DFT results

Al1 Se1 [R3m] by r2SCAN+rVV10 -> magnetic moment per atom 0.00 Bohr magnetons per atom
Ir3 Pt1 Sn4 [R3] by r²SCAN -> magnetic moment per atom 0.00 Bohr magnetons per atom
Cu1 Ir16 O48 Y7 [P31m] by r²SCAN (remark: the magnetic order is undecided) -> magnetic moment per atom 0.03 Bohr magnetons per atom
H6 La1 Li1 Rb2 [Fm-3m] by r²SCAN -> magnetic moment per atom 0.00 Bohr magnetons per atom
RaLa24As23 [I422] by r²SCAN -> magnetic moment per atom 0.00 Bohr magnetons per atom
Ba2 Cu2 Si2 Y1 [R-3m] by rev-vdW-DF2 -> magnetic moment per atom 0.00 Bohr magnetons per atom
Ta1 W7 [Im-3m] by r²SCAN -> magnetic moment per atom 0.00 Bohr magnetons per atom
O6 Ru1 Ta2 [P4_2/mnm] by r²SCAN -> magnetic moment per atom 0.00 Bohr magnetons per atom